According to r2SCAN, Ta2AlC/InGaP2 (001) has a γ_int of 0.46 J m-2. According to HSE06+SOC, the MgSSe (Se fraction 0.5)/ZnSSe (Se fraction 0.6875) heterojunction, coherently strained to (001)-oriented GaAs has a conduction band step from MgS0.5Se0.5 to ZnS0.3125Se0.6875 of -0.458 eV, a valence band step from ZnS0.3125Se0.6875 to MgS0.5Se0.5 of -0.892 eV, a computed band gap Eg of MgS0.5Se0.5 of 3.804 eV and a computed band gap Eg of ZnS0.3125Se0.6875 of 2.455 eV. At the r2SCAN+rVV10 level, TiGa3 (112) grown on Hf3Te2 (001) shows an interface separation energy of 0.77 J m-2, a shortest nearest-neighbour distance across the interface of 2.90 angstrom and a contact potential difference of 0.00 eV. According to r2SCAN, Cu in the Co matrix (T = 650 K) has a free energy change per solute atom on segregation from the bulk to grain boundaries of -0.177 eV, a minimum segregation energy of -0.308 eV and a ΔV per solute atom of 0.328 Å^3. At the r2SCAN level, Gd5Si3/Si (100), with Zr segregated at the interface shows a γ_int of 0.11 J m-2. According to r2SCAN+rVV10 with HSE06 band edges, I4/mmm TiGa3(101) on P3121 Te(10-10) (remark: this method failed a lab check: a barrier's change between two metals on one substrate) has an electron Schottky barrier of 0.22 eV and a hole Schottky barrier of 0.20 eV. According to r2SCAN with HSE06 band edges, a NiSr gate on a-Al2O3 (remark: a learned potential made the glass; doubtful) has a hole Schottky barrier of 5.028 eV. According to r2SCAN+rVV10 with HSE06 band edges, Fm-3m CoSi2(110) on Pm-3m LaAlO3(110) (remark: this method failed a lab check: a barrier's change between two metals on one substrate) has an electron Schottky barrier of 0.79 eV and a hole Schottky barrier of 4.08 eV.